Sr2TeCl2 [R-3m]
functional: rev-vdW-DF2
enthalpy of formation: -2.27 eV/atom

intermetallic Mn<sub>3</sub>Al<sub>5</sub> [Cmmm]
functional: r²SCAN
remark: doubtful: it includes the strain energy of another functional's geometry
enthalpy of formation: -0.28 eV/atom

SrLiP (strontium lithium phosphide) [P6<sub>3</sub>/mmc]
functional: GGA-PBEsol
enthalpy of formation: -1.00 eV/atom

As<sub>3</sub>CuGe<sub>2</sub> [Cc]
functional: r²SCAN
enthalpy of formation: -0.07 eV/atom

BaPdSb<sub>2</sub> (barium palladium antimonide) [Cmcm]
functional: WC
remark: doubtful: it includes the strain energy of another functional's geometry
enthalpy of formation: -0.85 eV/atom

Sc3Pd2Ga4 [P-6]
functional: LAK
remark: doubtful: it includes the strain energy of another functional's geometry
enthalpy of formation: -0.74 eV/atom

Pb6Zn4Se4TeS5 [Pm]
functional: GGA-PBEsol
enthalpy of formation: -0.52 eV/atom

intermetallic Ti<sub>3</sub>Ga<sub>7</sub> [C2/m]
functional: LDA
remark: doubtful: it includes the strain energy of another functional's geometry
enthalpy of formation: -0.48 eV/atom

La<sub>3</sub>Zn<sub>4</sub>Si<sub>2</sub> (lanthanum zinc silicide) [P-62m]
functional: OFR2
enthalpy of formation: -0.50 eV/atom

SrGeF6 [R-3]
functional: r²SCAN
enthalpy of formation: -3.30 eV/atom

SSeV<sub>3</sub> [Cmcm]
functional: rev-vdW-DF2
enthalpy of formation: -0.69 eV/atom

Al6BAs7 [R3m]
functional: mBEEF
remark: doubtful: it includes the strain energy of another functional's geometry
enthalpy of formation: -0.48 eV/atom

BaFPRu [P4/nmm]
functional: HSE
remark: doubtful: it includes the strain energy of another functional's geometry
enthalpy of formation: -2.20 eV/atom

intermetallic Fe<sub>4</sub>Co<sub>2</sub>PtNi<sub>3</sub> [Amm2]
functional: PET-OMat-S (machine-learned potential)
enthalpy of formation: -0.06 eV/atom

GePdSe<sub>4</sub> [P2/m]
functional: r²SCAN+rVV10
remark: doubtful: it includes the strain energy of another functional's geometry
enthalpy of formation: -0.27 eV/atom

intermetallic Pt<sub>2</sub>Ag [Cmmm]
functional: SevenNet-0 (machine-learned potential)
enthalpy of formation: 0.05 eV/atom

CaMg<sub>2</sub>Hf<sub>9</sub>P<sub>3</sub> (calcium magnesium hafnium phosphide) [P-3m1]
functional: SCAN
remark: doubtful: it includes the strain energy of another functional's geometry
enthalpy of formation: -0.19 eV/atom

MnFeS<sub>2</sub> (manganese iron sulfide) [P-4m2]
functional: TM
remark: doubtful: it includes the strain energy of another functional's geometry
enthalpy of formation: -0.53 eV/atom

VCoGe (vanadium cobalt germanide) [Pnma]
functional: r²SCAN
enthalpy of formation: -0.26 eV/atom

Zr3Fe8Zn [R3m], spins ferromagnetic
functional: GGA-PBEsol
enthalpy of formation: -0.26 eV/atom

IrMo<sub>3</sub>PtTiW<sub>2</sub> [Pm]
functional: PET-OMat-S (machine-learned potential)
enthalpy of formation: -0.19 eV/atom

GeNi<sub>2</sub>Si<sub>3</sub>Ti<sub>3</sub> [Cm]
functional: GGA-PBEsol
enthalpy of formation: -0.72 eV/atom

Se<sub>2</sub>Te<sub>6</sub>TiZr<sub>3</sub> [P2/m]
functional: TM
remark: doubtful: it includes the strain energy of another functional's geometry
enthalpy of formation: -0.99 eV/atom

intermetallic Pt<sub>3</sub>HgIn<sub>2</sub> [P4/mmm]
functional: r²SCAN
enthalpy of formation: -0.31 eV/atom

intermetallic V<sub>5</sub>Ru<sub>4</sub>Co [P4/mmm]
functional: LAK
remark: doubtful: it includes the strain energy of another functional's geometry
enthalpy of formation: -0.33 eV/atom

V<sub>2</sub>WO<sub>8</sub> (vanadium tungsten oxide) [P1], P1 order with 30% unlike pairs
functional: GGA-PBEsol
enthalpy of formation: -2.26 eV/atom

In3AuAl3Ge2 [P-62m]
functional: MS-PBEl
enthalpy of formation: -0.07 eV/atom

Fe<sub>5</sub>Si (iron silicide) [C2/m], spins ferromagnetic
functional: OFR2
enthalpy of formation: -0.16 eV/atom

Ag<sub>6</sub>Pd<sub>2</sub>Sn<sub>3</sub>Sb (silver palladium tin antimonide) [Pmm2]
functional: vdW-DF-cx
remark: doubtful: it includes the strain energy of another functional's geometry
enthalpy of formation: 0.19 eV/atom

GeSi6C [Amm2]
functional: GGA-PBEsol
enthalpy of formation: 0.22 eV/atom

PbSnMgTe3 [Imm2]
functional: PET-OMat-S (machine-learned potential)
enthalpy of formation: -0.49 eV/atom

intermetallic Zr<sub>4</sub>MoIr<sub>3</sub> [I4/mmm]
functional: r²SCAN+SOC
remark: doubtful: it includes the strain energy of another functional's geometry
enthalpy of formation: -0.77 eV/atom